Calculations on a (100) film of SnO2 (about 11 Å thick) with PBEsol yield an ionisation energy of 7.28 eV.